Simulation summary

r2SCAN+rVV10 predicts that As2 F3 Mn2 Ta1 (space group Amm2) has a formation energy per atom of -1.5 eV atom⁻¹.
DFT (r2SCAN) gives Li4Cu2Ga13 (space group R3m) a formation energy per atom of -0.1 eV atom⁻¹.
DFT (r2SCAN) gives Mg2 Pt1 Se4 (space group Imma) (NM calculation) a formation energy per atom of -0.9 eV atom⁻¹.
DFT (r2SCAN) predicts that Ag2 Li2 Sn1 (space group R-3m) has a formation energy per atom of -0.3 eV atom⁻¹.
DFT (r2SCAN) predicts that Br12 K1 Li3 Zr2 (space group C2) has a formation energy per atom of -1.7 eV atom⁻¹.
DFT (r2SCAN) predicts that In1 Mn1 Y1 (space group Amm2) has a formation energy per atom of -0.4 eV atom⁻¹.
DFT (r2SCAN) gives Al5 Mn4 Si3 (space group P4mm) a formation energy per atom of -0.3 eV atom⁻¹.
DFT (r2SCAN) predicts that C6 S2 Y3 (space group P-3m1) has a formation energy per atom of -0.8 eV atom⁻¹.
DFT (r2SCAN) gives Sn1 Te1 V4 (space group I4mm) a formation energy per atom of -0.2 eV atom⁻¹.
DFT (r2SCAN) predicts that Mn1 O6 Os1 Sr2 (space group I4/m) has a formation energy per atom of -2.3 eV atom⁻¹.
DFT (PBE) predicts that Ag1 Al1 Ca6 (space group Pmn2$_{1}$) has a formation energy per atom of -0.1 eV atom⁻¹.
r2SCAN+rVV10 predicts that Bi1 F1 Te1 (space group R-3m) has a formation energy per atom of -1.3 eV atom⁻¹.
DFT (PBE) gives Cl6 Mg1 Zr1 (space group P-31m) a formation energy per atom of -1.8 eV atom⁻¹.
DFT (PBE) gives PbMo6S8 (space group R-3) a formation energy per atom of -0.7 eV atom⁻¹.
PBE+U predicts that Ni1 O3 Pb1 (space group Pnma) has a formation energy per atom of -1.2 eV atom⁻¹.
r2SCAN+U gives B8 Fe3 Mg1 O16 (space group C2) a formation energy per atom of -2.5 eV atom⁻¹.